Compound, Symmetry, Functional, Result
SrFeF6, "P-1, triclinic", r²SCAN+U, mean Bader basin volume V_Bader of Sr 16.5 Å³; mean Bader basin volume V_Bader of Fe 6.3 Å³; mean Bader basin volume V_Bader of F 13.0 Å³
VO2, "C2/m, monoclinic", DFT-HSE06, max. abs. magnetic moment per V atom (within atomic spheres) 0.83 Bohr magnetons
Sr2Au4Al3Ge, P-4m2, DFT-r2SCAN, formation enthalpy -0.64 eV atom⁻¹
Rh2IrPt, "R-3m, rhombohedral", DFT-r2SCAN, rhodium 4d occupation number per atom 8.2; occupied Rh 4d band center relative to the Fermi level -3.09 eV; iridium 5d occupation number per atom 7.8; occupied Ir 5d band center relative to the Fermi level -3.99 eV; platinum 5d occupation number per atom 8.9; occupied Pt 5d band center relative to the Fermi level -3.82 eV